First-principles data

- rhombohedral intermetallic Ca2Mg15In2 in #166: r²SCAN absorption of a small sphere in water (400 to 700 nm) 8.4 μm²/μm³, absorption of a small sphere in water (700 to 1350 nm) 2.3 μm²/μm³